{"formula": "orthorhombic Ga3AlZn4Y2", "sg": "C222", "xc": "r²SCAN+SOC", "average DOS within approximately ±0.2 eV of the Fermi level [states/eV per atom]": 0.209}
{"formula": "Ag8Al", "sg": "I4/mmm", "case": "-3% biaxial strain in the (110) plane", "xc": "r²SCAN", "average DOS within approximately ±0.2 eV of the Fermi level [states/eV per atom]": 0.262, "mean in-plane normal stress in the tension-positive convention [GPa]": -3.110}